At the B2GP-PLYP-D3(BJ)//ωB97X-D3(BJ) level, the reaction VOBr2(g) → VOBr(g) + Br(g) (remark: not checked against measurements) shows a 0 K bond dissociation energy of 3.66 eV.
At the DD-r2SCAN level, gallium-site cobalt in IGZO (space group P2/m) (ordered cation distribution, stable (not metastable) configuration for each charge state) (remark: the spin is unsure; the supercell may bias an open shell's anisotropy; not checked against measurements) shows a sensitivity of the defect formation energy to biaxial tensile strain in the (001) plane, charge state +1, electron chemical potential at the VBM of -2 meV/% and a strain derivative of the defect formation energy under uniaxial tension along [100], charge state +1, Fermi level at the VBM of -13 meV/%.
At the HSE06 level, phosphorus-site tin in zincblende gallium phosphide (remark: not checked against measurements) shows a highest stable charge state of 1 e and a lowest stable charge state q of -1 e.
According to HSE06, oxygen-site carbon complexed with oxygen-site carbon in monoclinic hafnium oxide (space group P21/c) (charge +1, spin 1/2, on the O site with 3 Hf at a mean 2.08 Å and the O site with 3 Hf at a mean 2.08 Å, about C1 symmetry, nucleus: O with 4 Hf at 2.10 to 2.29 Å, 3.63 Å from the atom with the most spin) has a ¹⁷O principal hyperfine coupling constant (smallest in magnitude) of -2.96 MHz, a ¹⁷O A-tensor eigenvalue of intermediate magnitude of -3.04 MHz, a ¹⁷O principal hyperfine coupling constant (largest in magnitude) of -8.62 MHz and a core-polarization contribution to the ¹⁷O isotropic hyperfine coupling constant of 1.18 MHz.
According to r2SCAN on r2SCAN+rVV10 geometries, the 180° domain wall on (11-20) in wurtzite Al0.833Sc0.083B0.083N (the armchair inversion boundary, one random arrangement of 240 sites) (remark: not checked against measurements) has a wall energy of 233 mJ/m² and an average domain wall migration barrier per unit area for a one-step advance of a flat wall of 228 mJ/m².
According to transition-state theory on ωB97M-V//r2SCAN+rVV10, Mo(CO)6 adsorbed on a full inhibitor layer of hexafluoroacetylacetone (enol) (bound by Hhfac + NH2* → C5HO2F6* + NH3; 1.7 per nm²), less one molecule per cell, on non-crystalline Si3N4 with 4.3 surface NH2 and 4.3 surface NH per square nanometer (at a gas pressure of 10 Pa, in a 1.16 nm² simulation cell) (remark: not checked against measurements; one patch of a glass that a learned potential made; the slab has a lower form; with estimated vibrations) has a lg θeq for molecular adsorption at 250 °C, with no reactions considered of -5.7.
According to binary-encounter-Bethe (BEB) theory on Hartree-Fock orbitals with an ωB97M-V threshold, gaseous [LiBr]2 (name: lithium bromide dimer) (remark: not checked against measurements) has a total electron impact ionisation cross-section at 70 eV of 11.7 Å², a total electron impact ionisation cross-section at 100 eV of 10.7 Å², a total electron impact ionisation cross-section at 200 eV of 7.81 Å², a total electron impact ionisation cross-section at 500 eV of 4.31 Å² and a total electron impact ionisation cross-section at 1000 eV of 2.55 Å².
According to ωB97M-V//ωB97X-D3(BJ), the gas-phase dissociation TaMeCl⁺ → TaCl⁺ + CH3 (remark: not checked against measurements) has a 0 K dissociation energy of 3.52 eV.